[TASK] V_O near the SiO2/GaN interface on the polar faces of GaN, 1.8 Å into the amorphous SiO2 from interface 2, the N face, (000-1), of GaN against SiO2, at a site bonded to 1 Ga + 1 Si (remark: one site in one model; the defect moves or rebonds away from this site; not converged with the cell's size; the same calculation in HSE06 missed its lab check): transition level above valence band of GaN (+2/0) = 1.66 eV